Calculated properties

* TmHI2 (space group R3m): r2SCAN+rVV10 average volume per atom 25.6 Å³/atom
* Cs3Na2NpCl9 (space group P-3m1): r2SCAN+rVV10 average volume per atom 30.8 Å³/atom
* Cu4Au3Zn4 (space group Immm): r2SCAN average volume per atom 14.0 Å³/atom
* Cd2SnAs4 (space group Pnma): r2SCAN+rVV10 average volume per atom 25.8 Å³/atom